DFT results

## low quartz (silica), nearest-neighbor H_{i}–Mg_{Si} pair, M_tot = 0 μ_B at q = +1, M_tot = 1 μ_B at q = 0, metastable state at q = 0
DD-r2SCAN results
remark: it has rearranged away from the named sites; a lower electronic state was found; one vibration describes it poorly; such barriers missed their lab check, and real ones can be far lower
Marcus barrier for electron capture in charge state +1: 0.36 eV
classical thermal barrier for hole capture from the 1D configuration-coordinate model, starting charge state 0: 0.28 eV
hole capture barrier from Marcus theory (initial charge state 0): 0.17 eV

## monoclinic hafnium oxide (space group No. 14), P_{O}, 3-fold Hf-coordinated O site, mean distance 2.08 Å, total magnetic moment 0 μB for q = +7 and 1 μB for q = +6
hybrid DFT (HSE06) results
remark: it has rearranged away from the named sites; one charge is never the lowest (negative U); an unsure charge correction; other motions may carry the capture; such barriers missed their lab check, and real ones can be far lower
Marcus barrier for electron capture in charge state +7: 0.10 eV

## zinc-blende SiGe (space group F-43m), interstitial W, an ordered alloy, net spin 1 μB at charge +1 and 0 μB at charge 0
hybrid DFT (HSE06) results
remark: other motions may carry the capture; such barriers missed their lab check, and real ones can be far lower
Marcus barrier for electron capture in charge state +1: 1.31 eV

## monoclinic zirconia, Ru_{Zr}, spin magnetic moments of 2 and 1 μB in charge states 0 and -1, respectively
HISS results
remark: the host also self-traps holes; such barriers missed their lab check, and real ones can be far lower
hole capture barrier from Marcus theory (initial charge state -1): 1.28 eV

## beta-Ga2O3 (space group C2/m), Cr on Ga's site, on the Ga site with 6 O neighbours at a mean 2.00 Å, net spin 2 μB at charge +1 and 3 μB at charge 0
DFT (r2SCAN) results
remark: the host also self-traps holes; such barriers missed their lab check, and real ones can be far lower
hole capture barrier from Marcus theory (initial charge state 0): 0.00 eV

## wurtzite gallium nitride (space group No. 186), K_{Ga}, spin magnetic moments of 1 and 2 μB in charge states +1 and 0, respectively
DFT (r2SCAN) results
remark: the spin is unsure; may be a broken-symmetry spin state; other motions may carry the capture; such barriers missed their lab check, and real ones can be far lower
Marcus barrier for electron capture in charge state +1: 2.28 eV

## silicon-I, nearest-neighbor H_{i}–Sn_{Si} pair, M_tot = 0 μ_B at q = +1, M_tot = 1 μ_B at q = 0, metastable state at q = 0
hybrid DFT (HSE06) results
remark: one charge is never the lowest (negative U); such barriers missed their lab check, and real ones can be far lower
Marcus barrier for electron capture in charge state +1: 0.00 eV

## germanium-I, Fe_{Ge}, M_tot = 2 μ_B at q = 0, M_tot = 3 μ_B at q = -1, metastable state at q = -1
hybrid DFT (HSE06) results
remark: the spin is unsure; may be a broken-symmetry spin state; depends on the cell's size; such barriers missed their lab check, and real ones can be far lower
hole capture barrier from Marcus theory (initial charge state -1): 0.09 eV

## α-Al2O3 (space group R-3c), vacancy of O, net spin 0 μB at charge 0 and 1 μB at charge -1
HISS results
remark: one charge is never the lowest (negative U); from an extrapolated curve; such barriers missed their lab check, and real ones can be far lower
Marcus barrier for electron capture in charge state 0: 0.17 eV

## bixbyite indium oxide, V_{In}, 6-fold O-coordinated In site, mean distance 2.19 Å, total magnetic moment 2 μB for q = +1 and 1 μB for q = 0
DD-r2SCAN results
remark: the same atoms are lower as another defect; the host also self-traps holes; such barriers missed their lab check, and real ones can be far lower
hole capture barrier from Marcus theory (initial charge state 0): 0.02 eV

## wurtzite aluminum nitride (space group No. 186), nearest-neighbor V_{Al}–Be_{Al} pair, spin magnetic moments of 0 and 1 μB in charge states -2 and -3, respectively
DD-r2SCAN results
remark: the spin is unsure; may be a broken-symmetry spin state; the pair isn't bound at some charges; such barriers missed their lab check, and real ones can be far lower
hole capture barrier from Marcus theory (initial charge state -3): 1.91 eV

## zinc-blende indium phosphide, Au_{In}, spin magnetic moments of 2 and 1 μB in charge states 0 and -1, respectively
HISS results
remark: the spin is unsure; such barriers missed their lab check, and real ones can be far lower
Marcus barrier for electron capture in charge state 0: 1.46 eV
hole capture barrier from Marcus theory (initial charge state -1): 0.25 eV

## β-silicon nitride, P_{N}, 3-fold Si-coordinated N site, mean distance 1.73 Å, total magnetic moment 0 μB for q = +2 and 1 μB for q = +1
DD-r2SCAN results
remark: one charge is never the lowest (negative U); such barriers missed their lab check, and real ones can be far lower
Marcus barrier for electron capture in charge state +2: 1.09 eV
classical thermal barrier for hole capture from the 1D configuration-coordinate model, starting charge state +1: 0.08 eV
hole capture barrier from Marcus theory (initial charge state +1): 0.00 eV

## zinc-blende GaAs (space group F-43m), vacancy of As, net spin 1 μB at charge 0 and 0 μB at charge -1
DFT (r2SCAN) results
remark: one charge is never the lowest (negative U); one vibration describes it poorly; from an extrapolated curve; such barriers missed their lab check, and real ones can be far lower
Marcus barrier for electron capture in charge state 0: 0.00 eV
classical thermal barrier for hole capture from the 1D configuration-coordinate model, starting charge state -1: 0.03 eV
hole capture barrier from Marcus theory (initial charge state -1): 0.00 eV

## 4H-silicon carbide, Hg_{Si}, at the h site of Si, total magnetic moment 2 μ_B for q = 0 and 1 μ_B for q = -1
hybrid DFT (HSE06) results
remark: the carrier changes its orbital on the way; such barriers missed their lab check, and real ones can be far lower
hole capture barrier from Marcus theory (initial charge state -1): 0.53 eV